Calculated properties

optB88-vdW//rev-vdW-DF2 run on the reaction CHCHO* + O* → CHCO* + OH* on Rh(100) (remark: the same calculation in rev-vdW-DF2 missed its lab check) finished: activation barrier from the separately adsorbed reactants = 1.62 eV
RPBE//rev-vdW-DF2 run on the reaction NH2* + O* → NH* + OH* on Hf/N-terminated HfN(100) finished: activation barrier from the separately adsorbed reactants = 0.51 eV
r²SCAN+rVV10//rev-vdW-DF2 run on reaction MoH2Cp2* + H* → MoHCp2* + H2* on Mo(321) precovered with 10.8 H per nm², periodic surface cell of 1.67 square nanometres (remark: the same calculation in rev-vdW-DF2 missed its lab check on clean surfaces' barriers; an adsorbate's ring lies on the surface, and has nearly left its metal; the barrier may be too high, as the path starts above the reactants' lowest state) finished: activation barrier from the separately adsorbed reactants = 2.49 eV
rev-vdW-DF2 run on reaction ZrCpCl3* + Al* → ZrCpCl2* + AlCl* on Al-terminated D023-ZrAl3(110) (remark: this method missed its lab check) finished: activation barrier from the separately adsorbed reactants = 0.58 eV